FePd₅ in Cmmm, #65 by EAM (force field) -> volume 14.2 A^3/atom
CoCu₂In₃ in P3̄m1, #164 by PET-OMat-S (machine-learned potential) -> E_f 0.14 eV/atom
C₅H₁₀N₂O₆ in P2₁, #4, at 2 GPa by M06-2X -> theoretical VBM–CBM gap 9.60 eV
CaSiCl₆ in R3̄, #148 by EV93 (remark: doubtful) -> harmonic average of the effective mass of holes over crystal directions 6.623 m₀
In6PSb5 in Pmmm by DFT-HSE06 -> N(E) within ~0.4 eV of EF 0.447 states/eV per atom
ReVS₂Se₂ in P6̄m2, #187 by DFT (LDA) -> magnetization M 0.00 μB/atom
CsPtF6 in R-3m, -3% uniaxial strain along [1-100] by WC -> volume 16.4 A^3/atom
double perovskite Sr₂AlTaO₆ in Fm3̄m, #225, biaxial ε∥ = +1%, (110) plane by DFT-PBEsol -> average electron effective mass 0.78 m₀
ordered Cd₀.₆₂₅Hg₀.₃₇₅S in P3m1, #156 by Stillinger-Weber (force field) -> C44 30.92 GPa, Voigt-Reuss-Hill Poisson ratio ν_VRH 0.272, aggregate compressional wave velocity VP 4.304 km/s, transverse wave speed cT in a polycrystalline solid 2.408 km/s, elastic Debye temperature θD 273.2 K
Sn₂Pb₂SeTe₃ in Cmmm, #65, at 1 GPa by DFT-r2SCAN -> volume 31.7 A^3/atom
Na2ZrSeO6 in R-3, +2% biaxial strain in the (0001) plane by DFT-HSE06 -> volume 11.3 A^3/atom
Ca₂SnMg₂Se₅ in I4mm, #107 by DFT-r2SCAN -> volume 24.5 A^3/atom
Ti₃CrC₄ in Cmmm, #65 by DFT-PBEsol -> N(E) within ~0.2 eV of EF 0.434 states/eV per atom, spin polarization P close to the Fermi level 7.55 %, largest local spin magnetic moment μ_spin 0.689 Bohr magnetons
Co₆Al₂BC in R3̄m, #166 by DFT-PBEsol -> theoretical VBM–CBM gap 0.00 eV
ZrB₁₂ in Fm3̄m, #225, biaxial ε∥ = -1%, (001) plane by DFT-PBEsol -> N(E) within ~0.4 eV of EF 0.099 states/eV per atom, total energy per atom referenced to zero strain 2.573 meV atom⁻¹, average in-plane stress (σxx + σyy)/2 (tensile > 0) -5.429 GPa
TiNb₂AlC₂ in P6₃/mmc, #194 by DFT-r2SCAN -> N(E) within ~0.4 eV of EF 0.289 states/eV per atom
Cd4SSe2Te in P-4m2, +1% uniaxial strain along [001], other dimensions held by DFT-PBEsol -> average electron effective mass 0.05 m₀
Zr4Ti2VBi in Amm2 by vdW-DF -> theoretical VBM–CBM gap 0.00 eV
ThSF₂ in Pmmn, #59 by SCAN -> harmonic average of the effective mass of holes over crystal directions 0.610 m₀
Li₂MgPbS₄ in I4̄, #82 by BLYP -> volume 24.5 A^3/atom
BaAl₂SnO₆ in P4/mmm, #123 by DFT (LDA) -> volume 10.5 A^3/atom
NpNi2 in R-3m, +1.5% uniaxial strain along [0001], other dimensions held by DFT-PBEsol -> magnetization M 0.00 μB/atom [observed: unstrained NpNi2 (Fd-3m): saturation moment per atom = 0.4 μB]
Sn₂TiO₄ in P4₂/mbc, #135 by DFT-PBEsol -> volume 15.2 A^3/atom
KReBr6 in R-3, -3% biaxial strain in the (0001) plane, other dimensions held by DFT-PBEsol -> theoretical VBM–CBM gap 0.00 eV
NaLi2MoO4 in I-42m by DFT-PBEsol -> largest local spin magnetic moment μ_spin 0.697 Bohr magnetons
TiSn₃S₆Se₂ in C2, #5, at 1.5 GPa by DFT-r2SCAN -> longest S–neighbour distance in the first coordination sphere 2.604 Å, volume change -3.229 %
SrAgAsS4 in I-4 by DFT-r2SCAN -> E_f -0.74 eV/atom
C₄H₁₂F₂CuN₂₀ in P4nc, #104 by r2SCAN+D3(BJ) -> C44 17.08 GPa, largest local spin magnetic moment μ_spin 0.706 Bohr magnetons, Voigt-Reuss-Hill Poisson ratio ν_VRH 0.253
Ge₂S₅ in C2/m, #12 by SCAN -> theoretical minimum vertical band gap 1.364 eV
Ta2Ir12AlGa in I4/mmm, on the lattice of Ta2Co12AlGa by DFT-PBEsol -> mean NN distance 2.490 Å, mean distance d_avg of the 12 nearest atoms from the Ir site 2.519 Å
Ag2CuIn2 in I4/mmm by LAK -> N(E) within ~0.2 eV of EF 0.333 states/eV per atom
FeCo9Pd2 in P3m1, on the lattice of FeCo9Ni2 by HSE03 (remark: doubtful: the cell isn't fully relaxed) -> theoretical VBM–CBM gap 0.00 eV